compound, symmetry, functional, remark, formation energy per atom [eV/atom], observed
Pb₃Sn₂Se₃S₂, Cm, DFT-LDA, doubtful: it includes the strain energy of another functional's geometry, -0.5, -
HfZrV₄H₈, I4̄, PET-OMat-S (machine-learned potential), -, -0.3, -
K₃NaTe₂O₈, P3̄m1, MACE-MPA-0 (machine-learned potential), -, -1.6, -
GaAlO₃, R32, AM05, doubtful: it includes the strain energy of another functional's geometry, -2.4, -
alpha-germanium monoselenide, -, DFT-LDA, doubtful: it includes the strain energy of another functional's geometry, -0.2, "formation enthalpy -50.3 kJ/mol (298.15 K, fluorine combustion calorimetry)"
TiMo, Cmmm, DFT (PBEsol), doubtful: it includes the strain energy of another functional's geometry, -0.1, -
YTaSi₂, Pmc2₁, DFT (PBE), doubtful: it includes the strain energy of another functional's geometry, -0.5, -
Fe₂Co₃Ni₃, P4̄m2, revTPSS, doubtful: it includes the strain energy of another functional's geometry, 0.0, -